Simulation summary

We ran DFT-r2SCAN on SnCdGd (P-62m, no. 189) and found that its total magnetic moment per atom is 2.6 Bohr magnetons per atom.
When ZnTa3 (Fm-3m, no. 225) is calculated with DFT-r2SCAN, the total magnetic moment per atom is 0.0 Bohr magnetons per atom.
We ran DFT-PBEsol on Y10In3Bi3 (P-62m) and found that its total magnetic moment per atom is 0.0 Bohr magnetons per atom.
We ran DFT-HSE06 on Sr2InTaO6 (P21/c) and found that its total magnetic moment per atom is 0.0 Bohr magnetons per atom.
We ran r2SCAN0 on trirutile lithium hexafluorotitanate and found that its total magnetic moment per atom is 0.0 Bohr magnetons per atom.
We ran DFT-PBEsol on Dy5AuTl4 (P4/mmm) (remark: 4f moments left out) and found that its total magnetic moment per atom is 0.0 Bohr magnetons per atom.
When Mn3NiNd4O12 (P-1, no. 2) is calculated with r2SCAN+U (remark: 4f moments left out), the total magnetic moment per atom is 0.7 Bohr magnetons per atom.
We ran DFT-HSE06 on wurtzite-derived MoZn3N4 and found that its total magnetic moment per atom is 0.0 Bohr magnetons per atom.
We ran DFT-r2SCAN on SnZn2SiAs4 (I-4, no. 82) and found that its total magnetic moment per atom is 0.0 Bohr magnetons per atom.
When SnTiO4 (Cmm2, no. 35) is calculated with r2SCAN+rVV10, the total magnetic moment per atom is 0.0 Bohr magnetons per atom.
We ran DFT-r2SCAN on NbZr4N4 (I4/m, no. 87) and found that its total magnetic moment per atom is 0.0 Bohr magnetons per atom.
We ran DFT-PBEsol on W3TiP4 (Pm, no. 6) and found that its total magnetic moment per atom is 0.0 Bohr magnetons per atom.
We ran DFT-r2SCAN on Al5CdBa5 (P-6m2, no. 187) and found that its total magnetic moment per atom is 0.0 Bohr magnetons per atom.
We ran DFT-HSE06 on NbTaCu6S8 (P-4m2, no. 115) and found that its total magnetic moment per atom is 0.0 Bohr magnetons per atom.
When TaCu3Te3S (R3m, no. 160) is calculated with HSEsol, the total magnetic moment per atom is 0.0 Bohr magnetons per atom.
When AlFeMg2KSi3O12 (P1, no. 1) is calculated with DFT-r2SCAN (remark: the magnetic order is undecided), the total magnetic moment per atom is 0.2 Bohr magnetons per atom.
We ran DFT-r2SCAN on AlYTeO6 (P312, no. 149) and found that its total magnetic moment per atom is 0.0 Bohr magnetons per atom.
We ran DFT-r2SCAN on Zn5Cu5Li2 (C2/m, no. 12) and found that its total magnetic moment per atom is 0.0 Bohr magnetons per atom.
When SnSr2 (Pnma, no. 62) is calculated with r2SCAN+rVV10, the total magnetic moment per atom is 0.0 Bohr magnetons per atom.
When In4Ti8BN3 (P-3m1, no. 164) is calculated with DFT-r2SCAN, the total magnetic moment per atom is 0.0 Bohr magnetons per atom.
We ran r2SCANh on CuIn3Sb2Te2 (Fmm2) and found that its total magnetic moment per atom is 0.0 Bohr magnetons per atom.
When W2Ti3 (P4_2/mnm, no. 136) is calculated with r2SCAN+rVV10, the total magnetic moment per atom is 0.0 Bohr magnetons per atom.
We ran DFT-r2SCAN on Os2Sr3O9 (R-3m, no. 166) and found that its total magnetic moment per atom is 0.0 Bohr magnetons per atom.
When PtHo2 (Pnma, no. 62) is calculated with DFT-r2SCAN (remark: 4f moments left out), the total magnetic moment per atom is 0.0 Bohr magnetons per atom.